DFT results

one magnesium atom incorporated on the niobium sublattice of NbSi2 at 0.7 Å below the silicon-terminated (10-12) face by rev-vdW-DF2 → height h of Mg above the top atoms of the bare surface -0.23 angstrom, Mg off-centering distance 0.57 angstrom, distance between Mg and the closest Si atom 2.73 angstrom, distance between Mg and the closest Nb atom 3.18 angstrom, Bader charge on Mg 1.41 e, maximal displacement magnitude among host atoms 0.89 angstrom
Re2N (P6_3/mmc), r2SCAN structure by DFT-PBEsol → resistivity–mean free path product for transport along a, constant-λ approximation 9.85 ×10⁻¹⁶ Ω m², c-axis ρ₀λ figure of merit in the constant-mean-free-path approximation 11.0 ×10⁻¹⁶ Ω m², ρλ product (constant mean free path, from the direction-averaged conductivity) 10.2 ×10⁻¹⁶ Ω m²